r²SCAN-L run on LiCdTi2Al2Ga2 (Fmm2) (remark: doubtful: it includes the strain energy of another functional's geometry) finished: energy of mixing from CdTiAlGa and LiTiAlGa in the Pmm2 structure = 3.672 meV/atom